Calculated properties

At the vdW-DF-cx level, ruthenium monosilicide (RuSi) [C2/m] shows a D(E) averaged from about 0.2 eV below to about 0.2 eV above E_F of 0.977 states/eV per atom and a mean Fermi velocity ⟨v_F⟩ of 2.940 10⁵ m/s.

At the r2SCAN+SOC level, Ni2CoFe [P4/mmm] (+2% biaxial strain in the (001) plane) shows a D(E) averaged from about 0.2 eV below to about 0.2 eV above E_F of 0.595 states/eV per atom, a maximum local spin moment of 3.043 μ_B and a largest magnitude of the atomic orbital moment μ_L of 0.072 μ_B.

According to r²SCAN, GaCo2Mg3 [P4/mmm] (remark: doubtful: it relaxed to a cell whose proportions differ from the given one's by over 8%) has a D(E) averaged from about 0.2 eV below to about 0.2 eV above E_F of 0.580 states/eV per atom, an electron spin polarization in an energy window around E_F of -47.66 %, a stiffness matrix element C11 of -27.22 GPa, a stiffness matrix element C12 of 109.1 GPa, a stiffness matrix element C13 of 35.30 GPa and a stiffness matrix element C33 of 80.05 GPa.

According to WC, NbSi [Cmcm] has a D(E) averaged from about 0.2 eV below to about 0.2 eV above E_F of 0.555 states/eV per atom and a mean Fermi velocity ⟨v_F⟩ of 5.068 10⁵ m/s.

According to r2SCAN+SOC, Cu2GeS3 [Imm2] (-2.25% uniaxial strain along [010], other dimensions held) has a D(E) averaged from about 0.2 eV below to about 0.2 eV above E_F of 0.069 states/eV per atom, an elastic strain energy of 4.399 meV per atom and a tension-positive uniaxial stress of -3.465 GPa.

At the BLYP level, Ti2VHfN4 [Pmmm] shows a D(E) averaged from about 0.2 eV below to about 0.2 eV above E_F of 0.482 states/eV per atom.

According to GGA-PBEsol, Co3Ag2Ni [C2/m] has a D(E) averaged from about 0.2 eV below to about 0.2 eV above E_F of 1.024 states/eV per atom, an electron spin polarization in an energy window around E_F of -65.62 %, a shear modulus (VRH average) of 68.75 GPa, a polycrystalline Young's modulus (Hill) of 182.6 GPa, a maximum local spin moment of 1.735 μ_B and a ν_H of 0.328.

At the DFT-LDA level, B2 RuAl [Pm-3m] (-1.2% uniaxial strain along [001]) shows a D(E) averaged from about 0.2 eV below to about 0.2 eV above E_F of 0.768 states/eV per atom and a mean Fermi velocity ⟨v_F⟩ of 5.745 10⁵ m/s.

At the r2SCAN+SOC level, Hf2ZrLiN [P4/mmm] shows a D(E) averaged from about 0.2 eV below to about 0.2 eV above E_F of 0.503 states/eV per atom.

According to HSE, Cu3Al [P63/mmc] has a D(E) averaged from about 0.2 eV below to about 0.2 eV above E_F of 0.270 states/eV per atom.

According to DFT-LDA, InIr7 [Fm-3m] (remark: doubtful) has a D(E) averaged from about 0.2 eV below to about 0.2 eV above E_F of 0.776 states/eV per atom.

At the AM05 level, hexagonal close-packed ruthenium metal (-1% uniaxial strain along [1-100]) shows a D(E) averaged from about 0.2 eV below to about 0.2 eV above E_F of 0.763 states/eV per atom, a mean Fermi velocity ⟨v_F⟩ of 6.782 10⁵ m/s, an elastic strain energy of 2.316 meV per atom and a tension-positive uniaxial stress of -5.755 GPa.